With PBEsol+DMFT, we obtain for Al3Ru2 (space group I4/mmm, No. 139) (-4.5% equibiaxial strain in (110)) a maximum PM-phase persistent d-shell moment of 0.000 μB, an instantaneous d-shell moment (maximum over sites) of 1.341 μB and a mass enhancement factor of 1.069.

With PBEsol+DMFT, we obtain for Nb2VN3 (space group Cm, No. 8) a maximum PM-phase persistent d-shell moment of 0.070 μB, an instantaneous d-shell moment (maximum over sites) of 1.676 μB and a mass enhancement factor of 1.179.

Calculations on TiNiCuAl (space group P-6m2) (on the lattice of ZrNiCuAl) with PBEsol+DMFT yield a maximum PM-phase persistent d-shell moment of 0.254 μB, an instantaneous d-shell moment (maximum over sites) of 1.658 μB and a mass enhancement factor of 1.251.

With PBEsol+DMFT, we obtain for TiHfAu (space group P-3m1) a maximum PM-phase persistent d-shell moment of 0.214 μB, an instantaneous d-shell moment (maximum over sites) of 1.668 μB and a mass enhancement factor of 1.105.